H2 adsorbed on amorphous MoO3 with 4.1 OH per nm² (a model of molybdenum's native oxide), carrying the product of O-H* + Ru(acac)3 → O-Ru(acac)2* + Hacac (1.46 nm² cell) was studied in transition-state theory on rev-vdW-DF2//r²SCAN+rVV10 (remark: not checked against measurements; one patch of a glass that a learned potential made; the precursor's own reaction is doubtful), where its decadic logarithm of the molecular desorption rate constant in s⁻¹ at 150 °C equals 12.5, its decadic logarithm of the molecular desorption rate constant in s⁻¹ at 250 °C equals 12.5, its decadic logarithm of the molecular desorption rate constant in s⁻¹ at 350 °C equals 12.5 and its decadic logarithm of the molecular desorption rate constant in s⁻¹ at 450 °C equals 12.4.
The reaction CH3O3S* + H2O → MeSO3H + OH* at a full inhibitor layer of methanesulfonic acid (bound by MeSO3H → CH3SO3* + ½ H2; 5.7 per nm²) on clean Ru(0001) (1.57 nm² cell, gas at 10 Pa) was studied in transition-state theory on rev-vdW-DF2//r²SCAN+rVV10 (remark: r2SCAN+rVV10 missed its lab check on layers' densities and losses; the reference surface relaxed to a lower form; the top comes before the co-reactant splits), where its activation energy of the reaction from the adsorbed state, from the local Arrhenius slope at 250 °C equals 2.69 eV, its log k (base 10, k in s⁻¹) for the surface reaction from the adsorbed state at 250 °C equals -15.1, its log10(k_−1/s⁻¹) for the reverse step at 250 °C equals -9.5 and its log10 γ (γ = reaction probability per collision) at 250 °C equals -26.3.
Within transition-state theory on rev-vdW-DF2//r²SCAN+rVV10, the reaction O-H* + Ru(EtCp)2 → O-Ru(EtCp)* + EtCpH (Ru(EtCp)2 = bis(ethylcyclopentadienyl)ruthenium) at a full inhibitor layer of pyridine (bound by pyridine → pyridine*; 1.9 per nm²) on disordered RuO₂ adlayer on Ru(0001) with surface OH coverage of 3.8 per nm² (model of native RuOx on Ru) (1.57 nm² cell, gas at 10 Pa) (remark: not checked against measurements; an unconfirmed saddle; its electronic state is in doubt; one patch of a glass that a learned potential made; the reference layer relaxed to a lower form; the separated products may be too high; with estimated vibrations) is found to have a log10(net TOF / s⁻¹) at 150 °C, without competing reactions of -12.0, a log10(net TOF / s⁻¹) at 250 °C, without competing reactions of -10.1 and a log10(net TOF / s⁻¹) at 350 °C, without competing reactions of -8.7.
Within transition-state theory on optB88-vdW//r²SCAN+rVV10, the reaction [C2H5S]* + MoCl5 → Cl* + [C2H5S]MoCl4* at a full inhibitor layer of diethyl sulfide (bound by Et2S → C2H5S* + C2H5*; 2.2 per nm²) on clean TiN(100) (1.78 nm² cell, gas at 10 Pa) (remark: not checked against measurements; from a constrained structure, not a true saddle; no saddle was found; with estimated vibrations) is found to have a log10(r_fwd / s⁻¹) per site at 400 °C, reverse reaction neglected of 4.1.